DFT results

iridium [No. 225], freestanding 1.11 nm thick membrane with (111) surface orientation, made, number of atomic layers N = 5 by RPBE on rescaled r2SCAN geometries → maximum atomic magnetic moment 0.00 Bohr magnetons
Be-substituted ZnO (P63mc, Zn-site dopant fraction 2.78%, dopant concentration 1.2×10²¹ cm⁻³), periodically repeated neutral dopants, lattice constants fixed at the undoped r2SCAN values, no SOC by TASK on r2SCAN geometries (remark: not checked against measurements) → valence-band shift ΔE_v relative to the undoped crystal, aligned at the host cores -0.041 eV, spectral weight P_Km(k) of the valence band edge state 93 %, VBM weight on Be 0.0 %, change in CBM energy due to doping, with the host atom cores as reference 0.018 eV, fraction of spectral weight preserved at the conduction band edge 100 %, Be character of the CBM 0.7 %
single Ru adatom on suspended single-layer 1H-MoS2 in which one vertical S pair is replaced by O, at its adsorption site by r2SCAN+rVV10 → Bader charge on the Ru atom 0.51 e, Hirshfeld spin moment of Ru 1.50 Bohr magnetons, total magnetic moment 2 Bohr magnetons, d_min(Ru–O) 2.19 Å, d_min(Ru–S) 2.24 Å, d_min(Ru–Mo) 2.61 Å
solution-phase oxidation by HO2⁻ of the Si–Si linkage in SiH2(OH)–SiH2SiH3 (a cluster mimicking silicon, with water as solvent), 3 extra explicit H2O, [etchant] = 1 M, multistep oxidation pathway by DLPNO-CCSD(T)/CBS//B3LYP-D4 plus ωB97M-V/SMD solvation (remark: this method missed its lab check; the change with temperature is unreliable) → log10 of the Eyring rate constant per bond (s⁻¹) at 80 °C and 1 M etchant 8.3
Ga-doped polar orthorhombic Hf0.5Zr0.5O2 (Pca2₁) with Ga on 6.25% of cation sites and charge-compensating vacancies on 1.56% of O sites, -2% biaxially strained (001) film, disorder represented by a single Hf15Zr15Ga2O63 SQS, concerted polarization flip, polar and spacer layers exchanging roles by HSE06 on r2SCAN+rVV10 geometries (remark: not checked against measurements) → barrier height for polarization switching 47.0 meV per formula unit
LaScO3 with the perovskite structure, P-1 phase, (110) film, biaxial strain of 0% by DFT-LDA (remark: not checked against measurements) → calculated electronic band gap 3.86 eV
amorphous InGaZnO4 cooled from the melt at 270 K/ps, O atom (bonded to 1 In and 2 Ga; 3.41 Å from the defect) at an O vacancy holding one H (charge +1; as H on metal; the missing O was bonded to 1 In, 1 Ga and 2 Zn; nearest metals Ga at 1.9 Å, Zn at 2.0 Å, In at 2.1 Å, Zn at 2.6 Å and Ga at 3.5 Å) by HSE06 on r2SCAN geometries (remark: such values missed their lab check; a learned potential made the glass) → ¹⁷O NMR quadrupolar coupling parameter C_Q 5.39 MHz
gaseous RhI⁻, doublet, anion of: rhodium monoiodide by ωB97M-V//ωB97X-D3(BJ) → E_elec(S = 3/2) − E_elec(S = 1/2) 0.35 eV